According to MACE-MPA-0 (machine-learned potential), W4VN5 [I4/m] (at 3 GPa) has a volume of 10 Å³/atom.
According to TPSS, Ti3SnO8 [R-3] has an electron effective mass of 1.25 m_e.
According to DFT (PBEsol), RuNiAl2 [P4/mmm] (-2% biaxial strain in the (110) plane) has a density of states within about 0.2 eV of the Fermi level of 0.342 states/eV per atom, a mean Fermi velocity of 5.402 10⁵ m/s, an energy relative to the unstrained cell of 13.84 meV/atom and a mean in-plane stress, positive in tension of -9.079 GPa.
According to DFT (PBE), Ti3NbSi2Ge2 [Pmmm] (at 4 GPa) has a density of states within about 0.2 eV of the Fermi level of 0.600 states/eV per atom.